(CH3)2NNH2_ads on rhodium (111) was studied in optB88-vdW//rev-vdW-DF2 (remark: the same calculation in rev-vdW-DF2 missed its lab check), where its adsorption energy E_ads (negative = bound) equals -1.72 eV and its formation energy relative to CH4(g), NH3(g) and H2(g) equals 1.65 eV.
Within r²SCAN+rVV10//rev-vdW-DF2, CH4(ads) on RuAl(100) (Al-term., 7.4 CH3/nm² preadsorbed) (1.07 nm² cell) (remark: the same calculation in rev-vdW-DF2 missed its lab check on clean surfaces) is found to have an adsorption energy E_ads (negative = bound) of -0.12 eV and a change in adsorbate binding energy from the clean surface (positive = weakened, negative = strengthened) of 0.01 eV.
Within rev-vdW-DF2, benzene adsorbed on Ru(0001), with a quarter layer of O in hcp hollows (2×2) (coverage 0.99 per nm², intact) (remark: not checked against measurements) is found to have an adsorption energy (negative if bound) of -0.92 eV.
AlCpCl2 adsorbed on Al/Co-terminated CoAl(110) was studied in rev-vdW-DF2 (remark: this method missed its lab check), where its adsorption energy E_ads (negative = bound) equals -3.20 eV and its ΔE_form (ref. Al(s), CH4(g), HCl(g), H2(g)) equals 0.45 eV.
SF4/hydroxylated m-ZrO2(-111), bridging OH density 4.5 nm⁻² (coverage 0.75 per nm², intact) was studied in ωB97M-V//r²SCAN+rVV10 (remark: not checked against measurements; at best metastable, as a reacted form is lower in r2SCAN+rVV10), where its adsorption energy (negative if bound) equals -0.91 eV.
Within r²SCAN+rVV10//rev-vdW-DF2, SiI2 on the Si-terminated (10-12) surface of TaSi2 (remark: the same calculation in rev-vdW-DF2 missed its lab check; some starts fell apart, so it may be short-lived) is found to have an adsorption energy E_ads (negative = bound) of -2.55 eV and a formation energy relative to HI(g), SiH4(g) and H2(g) of -2.37 eV.
acetic acid adsorbed on a free monolayer of MoS2 (coverage 0.72 per nm², intact) was studied in r²SCAN+rVV10 (remark: not checked against measurements), where its adsorption energy (negative if bound) equals -0.31 eV.
IrI3 adsorbed on Si-terminated IrSi(011) (axes b < a < c) was studied in RPBE//rev-vdW-DF2 (remark: the same calculation in rev-vdW-DF2 missed its lab check), where its adsorption energy E_ads (negative = bound) equals -3.52 eV and its ΔE_f (vs. Ir(s), HI(g), H2(g)) equals -1.99 eV.